DFT results

| Formula | Space group | Method | Result |
|---|---|---|---|
| In3AlAs2Sb2 | P3m1, No. 156 | GAM | calculated band gap 0.00 eV |
| HfVWSi6 | Fmm2 | HSE12s | calculated band gap 0.00 eV |
| Mo2Ru | I4/mmm, No. 139 | PBEsol | resistivity times mean free path, ρλ (in the basal plane) 4.434 10⁻¹⁶ Ω m²; resistivity times mean free path, ρλ (along c) 6.164 10⁻¹⁶ Ω m² |
| IrCuPt4 | I422, No. 97 | HSE06 | density of states within about 0.2 eV of the Fermi level 0.732 states/eV per atom |